DFT results

compound	symmetry	functional	result
orthorhombic Li3MnO4	Pmn2_1, orthorhombic	r2SCAN+U	electron DOS effective mass 3.0 m_e; 300 K effective density of conduction-band states NC 1.3e+20 cm^-3; ΔE to next CB (same spin) 0.05 eV; spin splitting between the conduction band edges 0.90 eV; valence-band hole effective mass 6.2 m_e; m*_DOS,h 6.3 m_e
tetragonal TiMnIrGa	I-4m2, tetragonal	r2SCAN	antiferromagnetic ordering temperature 483 K; magnetic ordering temperature in the mean-field approximation 632 K; Weiss constant θ -842 K; spin-wave bandwidth 102 meV; highest magnon speed 44 km/s
ScTiAg	Cmcm	r2SCAN	n(Sc 3d) per atom summed over filled states 1.9; band center ε_3d − EF of occupied Sc states -1.44 eV; n(Ti 3d) per atom summed over filled states 2.9; band center ε_3d − EF of occupied Ti states -0.98 eV; n(Ag 4d) per atom summed over filled states 9.7; band center ε_4d − EF of occupied Ag states -5.38 eV
rhombohedral UAs	R-3m, rhombohedral	r2SCAN	bare plasma frequency ωpl 2.70 eV; root-mean-square Fermi velocity 3.39 ×10⁵ m/s; ρλ 29.1 ×10⁻¹⁶ Ω m²; ωp,min 2.51 eV; largest principal value of ωp 2.79 eV; ρ0λ along the best axis 27.5 ×10⁻¹⁶ Ω m²